With r2SCAN+D3(BJ), we obtain for MoP₂ in C2/m, monoclinic a DOS within ~0.2 eV of EF of 0.210 states/eV per atom.

With vdW-DF-C09, we obtain for BaIrSiO₆ in P312, trigonal (under uniaxial strain of -2% in the [112̄0] direction) a DOS within ~0.2 eV of EF of 0.665 states/eV per atom, a spin polarization ratio near the Fermi energy of 28.54 % and a maximum spin magnetic moment on a single atom of 0.600 Bohr magnetons.

Calculations on Ti₂VWN₂ in P4mm, tetragonal with TM yield a DOS within ~0.2 eV of EF of 0.650 states/eV per atom.

Calculations on SrY₂P in R3̄m, rhombohedral with DFT-LDA yield a DOS within ~0.2 eV of EF of 1.070 states/eV per atom and an average electron speed at the Fermi level of 2.308 10⁵ m/s.

With optB86b-vdW, we obtain for Ir₂PdGa in P4/mmm, tetragonal a DOS within ~0.2 eV of EF of 0.780 states/eV per atom and an average electron speed at the Fermi level of 3.535 10⁵ m/s.

With r²SCAN, we obtain for Co₂Fe in C2/c, monoclinic (ε = +2.4% along [010], all other strain components zero) a DOS within ~0.2 eV of EF of 0.866 states/eV per atom, a spin polarization ratio near the Fermi energy of -72.01 % and a maximum spin magnetic moment on a single atom of 2.845 Bohr magnetons.

With HSE, we obtain for AgPdH₃ in P6₃/mmc, hexagonal a DOS within ~0.2 eV of EF of 0.110 states/eV per atom.

With vdW-DF-C09, we obtain for YNiAuZn in R3m, rhombohedral (at the lattice parameters of YNiCuZn) a DOS within ~0.2 eV of EF of 0.519 states/eV per atom and an average electron speed at the Fermi level of 5.447 10⁵ m/s.

With GGA-PBEsol, we obtain for AgCu2SbTe4 in I-42m a DOS within ~0.2 eV of EF of 0.277 states/eV per atom, a Hill shear modulus of 16.78 GPa, a VRH Young's modulus of 45.60 GPa, a C11 of 67.91 GPa, a C12 of 48.35 GPa and a C13 of 46.21 GPa.

Calculations on Ba₂TiTaO₆ in P4/mmm, tetragonal with SCAN yield a DOS within ~0.2 eV of EF of 0.230 states/eV per atom.

With HSEsol, we obtain for SrCaPt₂Ga in Imm2, orthorhombic (-1% biaxial strain parallel to (010)) a DOS within ~0.2 eV of EF of 0.277 states/eV per atom, an E_strain of 2.171 meV atom⁻¹ and a mean in-plane stress (negative in compression) of -1.598 GPa.

Calculations on ScTi₃ in Cmcm, orthorhombic with HSE12s yield a DOS within ~0.2 eV of EF of 0.577 states/eV per atom.